Compound	Space group	System	Method	Remark	Result
Nb4W3	-	(0001) film, ~13 Å thick ({111} of the parent cubic lattice)	r²SCAN	-	work function 4.16 eV
RbFe2Te3	C2221	Rh substituting for Fe, 1 in 8	HSE06	doubtful: the cells may differ in a second way, such as a distortion that only some of them made, so their differences needn't come from the stated change	density of states within about 0.4 eV of the Fermi level 0.049 states/eV per atom
Sm3YRh4	No. 229	-	PBEsol	-	energy of formation -0.51 eV per atom
TaPt8	I4/mmm	(110) surface, 11.8 Å film	HSE06	-	work function 5.34 eV
Pd6Ge2As(10-10) surface	No. 189	17.8 Å thick layer	r²SCAN+rVV10	-	density of states within about 0.2 eV of the Fermi level 0.224 states/eV per atom
TiNbC	No. 166	neutral Ti vacancy (V_Ti), 24-site supercell	r²SCAN	-	mean outward shift of the defect site's first shell of neighbours 0.064 Å; largest shift of a host atom 0.085 Å
PdNb2S2Se4	C2/m	-	r²SCAN-L	doubtful: it includes the strain energy of another functional's geometry	energy of formation -0.84 eV per atom
Fe2Al3Si	No. 227	Au-for-Fe substitution (Au_Fe), 1-in-8 replacement	PBEsol	-	substitution energy 1.29 eV